Calculated properties

PBEsol run on AlGa2BNP3 (space group Pm, #6) (remark: doubtful) finished: shear modulus (Hill average) = 72.83 GPa, Young's modulus (Hill average) = 180.8 GPa, Poisson's ratio (Hill average) = 0.241, Vickers hardness (empirical estimate) = 11.00 GPa, longitudinal speed of sound in a polycrystal = 7.495 km/s, transverse speed of sound in a polycrystal = 4.378 km/s
PET-OMat-S (machine-learned potential) run on MgSb2 (space group P21/m, #11) finished: shear modulus (Hill average) = 13.35 GPa, Young's modulus (Hill average) = 35.33 GPa